Calculated properties

Crystal, Symmetry, System, Functional, Remark, Result
hexagonal rhenium diboride, -, -, r2SCAN meta-GGA, without LO-TO splitting, highest zone-center phonon 800 cm⁻¹
orthorhombic calcium titanium tin oxide Ca3Ti2SnO9, Amm2, -, MACE-MPA-0 (machine-learned potential), -, shear modulus (Hill average) 32.58 GPa; Young's modulus (Hill average) 87.79 GPa; Poisson's ratio (Hill average) 0.347; longitudinal speed of sound in a polycrystal 6.354 km/s; transverse speed of sound in a polycrystal 3.073 km/s; elastic Debye temperature 413.6 K
orthorhombic ordered PbMnP0.5As0.5, Pmm2, -, GGA-PBEsol, -, volume 20.2 Å³ per atom
trigonal MoTiSSe3, P3m1, -3% biaxial strain in the (0001) plane, PBE+D3(BJ), -, strain normal to the (0001) plane 1.612 %